Computed values

According to ωB97M-V//r2SCAN+rVV10, HBr/a-Al2O3, clean amorphous surface (coverage 0.90 per nm², reacted: split into Br (on Al) and H (on O), 1 Br-H bond opened) (remark: not checked against measurements; one small patch, and a learned potential made the glass; other products may be lower) has an energy of reactive adsorption from the gas phase, negative for exothermic adsorption of -2.35 eV.
According to r2SCAN on an unrelaxed geometry taken from a crystal, gaseous Fe(C15H23Si2)2 (C15H23Si2 has SMILES C[Si](C)(C)c1cc([Si](C)(C)C)[c-]2ccccc12) (from the P21/c structure with 4 formula units per primitive unit cell) has a S = 1 − S = 0 energy difference of 83 kJ/mol and a S = 2 − S = 0 energy difference of 136 kJ/mol.
At the HSE06 hybrid DFT level, H_i near the Al2O3/GaAs(001) interface with As termination (3.5 Å into the amorphous Al2O3 from interface 2, the lower As-terminated (001) face of GaAs against Al2O3, bonded to 1 O at charge +1, bonded to 1 Al at charge -1) (remark: one site in one model; shallow levels aren't counted) shows a q (E_VBM ≤ EF ≤ E_CBM, GaAs) of -1 e.
According to r2SCAN meta-GGA, the Be-H pair (Be_Si–H_i) in 4H-SiC (ground-state structure at each charge state q) (remark: not checked against measurements) has a lowest principal value of the defect elastic dipole, q = -1, Fermi energy at the valence-band maximum (expansion positive) of -0.8 eV, a median eigenvalue of Pij for q = -1 and EF = Ev (positive = lattice expansion) of -0.8 eV and a highest principal component of the elastic dipole tensor, P_max (charge state -1, Fermi level at the valence band maximum, positive for expansion of the host) of 13.2 eV.